First-principles data

## non-crystalline In–Ga–Zn oxide with [In]:[Ga]:[Zn] = 1:1:2, O atom (bonded to 1 In and 3 Zn; 2.90 Å from the defect) at an O vacancy (charge 0; the missing O was bonded to 1 Ga and 3 Zn; nearest metals Ga at 1.4 Å, Zn at 1.7 Å, Zn at 2.0 Å, Zn at 2.2 Å and In at 2.9 Å)
HSE06 on r2SCAN geometries results
remark: such values missed their lab check; a learned potential made the glass
¹⁷O quadrupole coupling C_Q (eQV_zz/h): -1.45 MHz